First-principles data

| compound | symmetry | system | method | remark | electron affinity [eV] |
|---|---|---|---|---|---|
| ordered Sb2SSe0.5Te1.5 | Cm, #8 | two-dimensional crystal, 1 layer | sX-LDA | doubtful | 5.38 |